Computed values

| crystal | system | theory | remark | adsorption energy (negative if bound) [eV] |
|---|---|---|---|---|
| 2,2,6,6-tetramethyl-3,5-heptanedione (enol) adsorbed on amorphous SiO2 with 2.1 OSiMe3 and 2.1 OH per nm² | 0.69 intact molecules per nm² | HSE06-D3//r2SCAN+rVV10 | not checked against measurements; distant slab atoms move, so it may depend on the cell's size; one small patch, and a learned potential made the glass; the surface is metastable, as it has a lower form; at best metastable, as a reacted form is lower in r2SCAN+rVV10 | -0.90 |
| GaMe3 adsorbed on aminated monoclinic HfO2(001), with 3.8 bridging NH2 and 3.8 bridging OH per nm² | coverage 0.95 per nm², intact | r2SCAN+rVV10 | not checked against measurements; the surface is metastable, as it has a lower form | -1.09 |
| SF6 adsorbed on Si(100)-(2×1) with one OH and one H per dimer, all OH on the same side of the row | 0.85 intact molecules per nm² | HSE06-D3//r2SCAN+rVV10 | not checked against measurements; at best metastable, as a reacted form is lower in r2SCAN+rVV10 | -0.22 |
| SiCl4 adsorbed on fluorinated α-Al2O3(0001), with 5.1 terminal F and 5.1 bridging F per nm² | coverage 0.73 per nm², intact | ωB97M-V//r2SCAN+rVV10 | not checked against measurements | -0.41 |